Simulation summary

1. monoclinic InGa$_3$AlP$_5$ (Cm), constrained to the InGa$_3$AlAs$_5$ lattice: LDA m$_h$* (harmonic average over directions) 0.097 m₀
2. rhombohedral Zn$_6$HgTe$_7$ (R3m): LDA m$_h$* (harmonic average over directions) 0.208 m₀
3. trigonal In$_2$Ga$_3$AlN$_6$ (P3m1): PBE m$_h$* (harmonic average over directions) 0.403 m₀
4. trigonal Cd$_2$Zn$_2$Se$_2$TeS (P3): PBE+D3(BJ) m$_h$* (harmonic average over directions) 0.254 m₀
5. brannerite CdV$_2$O$_6$: PBEsol m$_h$* (harmonic average over directions) 1.086 m₀
6. rhombohedral In$_3$AlP$_2$As$_2$ (R3m), +1.5% axial strain in the [1$\bar{1}$00] direction: PBE (remark: doubtful: the gap is so narrow that the bands may be inverted) m$_h$* (harmonic average over directions) 0.069 m₀
7. tetragonal SrSnTi$_2$O$_6$ (P4/mmm): PBEsol (remark: doubtful) m$_h$* (harmonic average over directions) 0.805 m₀
8. orthorhombic KScHf$_2$O$_6$ (Amm2): mBJ m$_h$* (harmonic average over directions) 2.056 m₀
9. tetragonal InAlP$_2$ (P$\bar{4}$m2), -3% uniaxial deformation along [001], cell otherwise fixed: PBE m$_h$* (harmonic average over directions) 0.258 m₀, strain energy per atom 7.033 meV atom⁻¹, uniaxial stress (tension positive) -3.173 GPa
10. tetragonal ZnLa$_2$O$_4$ (I4/mmm): PBEsol m$_h$* (harmonic average over directions) 0.673 m₀
11. CuPt-type InGaP$_2$: PBEsol m$_h$* (harmonic average over directions) 0.126 m₀
12. h-BN (P63/mmc): PBE (remark: doubtful) m$_h$* (harmonic average over directions) 0.960 m₀
13. orthorhombic CaCO$_3$ (Pnma), under biaxial strain of +2% in the (010) plane: PBE m$_h$* (harmonic average over directions) 2.951 m₀, strain energy per atom 2.508 meV atom⁻¹, average in-plane stress (tensile positive) 1.799 GPa
14. Ba3ZrSn2O9 (Pmm2), on the lattice of Ba3ZrTi2O9: r2SCAN (remark: doubtful) m$_h$* (harmonic average over directions) 1.200 m₀
15. cubic Cs$_2$YAgF$_6$ (Fm$\bar{3}$m), under biaxial strain of +1.5% in the (110) plane: AM05 (remark: doubtful) m$_h$* (harmonic average over directions) 2.384 m₀
16. GaTe, sheet: PBE m$_h$* (harmonic average over directions) 2.199 m₀
17. 8H-ZnS (P6$_3$mc): PBEsol m$_h$* (harmonic average over directions) 0.388 m₀; vs experimental value: ZnS (phase not stated): hole mass 0.58 m_e
18. 2H-WSSe, +2% biaxial strain parallel to (0001), zero out-of-plane strain: optB88-vdW m$_h$* (harmonic average over directions) 0.744 m₀, strain energy per atom 11.67 meV atom⁻¹, average in-plane stress (tensile positive) 4.684 GPa
19. rhombohedral NaLiTa$_2$O$_6$ (R3), -3% biaxial strain parallel to (10$\bar{1}$0), zero out-of-plane strain: PBE m$_h$* (harmonic average over directions) 2.518 m₀, strain energy per atom 21.35 meV atom⁻¹, average in-plane stress (tensile positive) -10.19 GPa
20. tetragonal Ba$_2$ZrTiO$_6$ (P4/mmm), +1.2% axial strain in the [110] direction: PBE (remark: doubtful) m$_h$* (harmonic average over directions) 1.270 m₀
21. orthorhombic Ge$_5$Si (Imm2): PBEsol m$_h$* (harmonic average over directions) 0.061 m₀
22. rhombohedral Ag$_2$TiWS$_6$ (R3): PBE m$_h$* (harmonic average over directions) 0.882 m₀
23. orthorhombic ZnSiPAs (I2$_1$2$_1$2$_1$): PBE m$_h$* (harmonic average over directions) 0.211 m₀
24. tetragonal GeSi$_3$O$_8$ (P$\bar{4}$m2): GLLB-SC (remark: doubtful) m$_h$* (harmonic average over directions) 2.205 m₀